Simulation summary

Crystal & Symmetry & Functional & Result \\
\hline
Ca1 Cu1 O3 Sn1 & No. 99 & DFT (LDA) & calculated electronic band gap 0.00 eV \\
Mo3 N4 V1 & No. 10 & DFT (LDA) & heat of formation -1.25 eV/atom \\